compound & space group & system & functional & remark & result \\
\hline
rhombohedral Bi2Se3 & R-3m & Mn on Bi's site & DD-RSH-CAM & a further charge may be stable; this method missed its lab check & maximum stable charge state 0.00 e; minimum stable charge state -1 e \\
non-crystalline In-Zn oxide of metal composition In:Zn = 1:3 & - & In atom (bonded to 6 O; to 4 O without the defect; 2.60 Å from the defect) at interstitial H (charge +1; as a hydroxyl; nearest metals Zn at 2.4 Å, Zn at 2.5 Å, In at 2.6 Å, In at 2.9 Å and Zn at 2.9 Å) & LAK on r2SCAN geometries & such values missed their lab check, which had only other elements; a learned potential made the glass; includes a lasting rearrangement of the glass & ¹¹⁵In NQCC (C_Q) -218 MHz \\
Ge wet-etch step modeled by Ge-Ge cleavage of the GeH$_2$(GeH$_3$)-GeH$_3$ cluster with HF in water & - & 6 further explicit waters, etchant at 1 mol/L, direct path with no adduct & ωB97M-V/C-PCM//B3LYP-D4 & this method missed its lab check & Gibbs energy change ΔG for forming the prereaction complex from the separated reactants at 25 °C 43.6 kJ mol⁻¹; Gibbs free energy of the TS relative to separated reactants, Ge-F formation with Ge-Ge cleavage and H transfer, at 25 °C 166.7 kJ mol⁻¹; G$_{rel}$ of the product complex (25 °C, reference: infinitely separated reactants) 59.8 kJ mol⁻¹ \\
a free-standing (011) film of 8 cation layers cut from polar orthorhombic (Pca21) Hf0.5Zr0.5O2 & - & polar axis c, Hf and Zr in alternate planes, with 1 × (O replaced by NH) on each face per 37 Å² cell & r2SCAN+rVV10 & not checked against measurements; it may have no barrier to the lower form; only metastable & average net cation charge from Bader analysis in cation layer 1, counted from the face with positive bound charge 2.55 e; average net cation charge from Bader analysis in cation layer 2, counted from the face with positive bound charge 2.64 e; average net cation charge from Bader analysis in cation layer 3, counted from the face with positive bound charge 2.66 e; average net cation charge from Bader analysis in cation layer 4, counted from the face with positive bound charge 2.66 e; average net cation charge from Bader analysis in cation layer 5, counted from the face with positive bound charge 2.66 e; average net cation charge from Bader analysis in cation layer 6, counted from the face with positive bound charge 2.65 e \\
non-crystalline In-Zn oxide of metal composition In:Zn = 1:2 & - & Zn atom (neighbours O at 1.83, 1.92 and 1.93 Å; nearest metal Zn at 2.78 Å; 2.28 Å from the defect) at an O vacancy (charge +2; the missing O was bonded to 1 In and 3 Zn; nearest metals Zn at 2.3 Å, In at 2.4 Å, Zn at 2.8 Å, Zn at 2.9 Å and Zn at 3.0 Å) & r2SCAN ΔSCF & not checked against measurements; a learned potential made the glass; without the cell's charged background, about 0.2 eV higher per unit of positive charge & Zn 2p core-level binding energy shift relative to the Zn average in the defect-free film 0.89 eV \\
4H-SiC & - & Si$_\text{C}$–N$_\text{C}$ center, 4H polytype, charge 0, spin 1/2, on the hexagonal site of C and the quasi-cubic site of C, about Cs symmetry, nucleus: C with 4 Si at 1.87 to 1.91 Å, 3.53 Å from the atom with the most spin, mean of 2 alike & DFT-HSE06 & this charge is never the stable one & A$_{iso}$(¹³C) 19.6 MHz; b(¹³C) (where A∥ = a + 2b) 0.22 MHz; site spin magnetisation (Voronoi-cell integration) 0.004 electrons; atomic s spin population ρ$_s$ (PAW sphere) 0.003 electrons; atomic p spin population ρ$_p$ (PAW sphere) -0.001 electrons \\
Rh(100) with adsorbed CH$_4$ & - & - & detailed balance with unit sticking on optB88-vdW//rev-vdW-DF2 & the same calculation in rev-vdW-DF2 missed its lab check on binding energies & base-10 logarithm of the desorption rate constant in s⁻¹ at 200 °C 10.6; base-10 logarithm of the desorption rate constant in s⁻¹ at 300 °C 10.8; base-10 logarithm of the desorption rate constant in s⁻¹ at 400 °C 10.9 \\
amorphous In-Ga-Zn oxide (In:Ga:Zn = 3:1:2) & - & Ga atom (neighbours O at 1.82, 1.84, 1.85 and 1.88 Å; nearest metal Zn at 2.98 Å; 4.24 Å from the defect) at an O vacancy with one H 2.7 Å away (charge 0; as H on metal; the missing O was bonded to 1 In, 1 Ga and 2 Zn; the metals nearest to the vacant site are Ga at 1.7 Å, In at 2.0 Å, Zn at 2.8 Å, Zn at 3.0 Å and Zn at 3.0 Å) & LAK on r2SCAN geometries & not checked against measurements; a learned potential made the glass; it may ionize in a larger cell; the isotropic part lacks core polarization; this form is never the stable one in HSE06 & Fermi contact term of the ⁶⁹Ga nucleus 39.2 MHz; ⁶⁹Ga principal hyperfine coupling (smallest in magnitude) 37.3 MHz; principal ⁶⁹Ga HFCC (middle in magnitude) 37.9 MHz; ⁶⁹Ga hyperfine principal value (largest in magnitude) 42.5 MHz \\